- amorphous InGaZnO4 of low density (5.24 g/cm³), O atom (bonded to 2 In and 2 Zn; 3.32 Å from the defect) at an O vacancy (charge 0; the missing O was bonded to 2 In and 1 Zn; nearest metals In at 1.6 Å, In at 1.7 Å, Zn at 2.2 Å, Ga at 3.2 Å and Zn at 3.3 Å): HSE06 on r2SCAN geometries (remark: such values missed their lab check; a learned potential made the glass) electric quadrupole coupling constant C_Q of the O-17 nucleus -3.86 MHz